DFT results

- amorphous MoO3 (a proxy for native Mo oxide) versus amorphous SiO2 at OH coverages of 4.1 and 4.1 nm⁻² respectively, initial uptake of tricarbonyl(trimethylenemethane)ruthenium after the inhibitor trimethoxy(propyl)silane (100 Pa; a layer with a one-molecule gap in each cell wherever it stays), 10 Pa precursor partial pressure: transition-state theory on r2SCAN+rVV10 (no better than guessing on published processes) (remark: this method missed its lab check on sticking probabilities; first steps on ideal surfaces, not a film's selectivity; one patch of a glass that a learned potential made; the reference surface relaxed to a lower form; the slab has a lower form; this approach missed its lab check on selectivity; uptake on oxidised Mo is rough) lg of the uptake rate on surface-oxidised Mo relative to that on SiO2, at 150 °C 2.5